Simulation summary

β-tin-type indium antimonide (under biaxial strain of +1.6% in the (001) plane, other dimensions fixed) was studied in PET-MAD-S 1.6 (machine-learned potential), where its strain energy equals 5.569 meV/atom and its mean biaxial stress (tension positive) equals 1.946 GPa.